Q: What does r²SCAN+rVV10 give for WF6 adsorbed on a full inhibitor layer of (dimethylamino)trimethylsilane (bound by SiMe3(NMe2) → SiC5H14N* + ½ H2; 2.0 per nm²), less one molecule per cell, on bare W(110) (1.48 nm² cell)?
A: The closest F···W contact, F of the molecule to W of the surface is 2.05 Å, the height of the precursor W atom above the topmost heavy atom of the undisturbed layer is -2.3 Å and the Bader charge of the adsorbate is -1.75 e.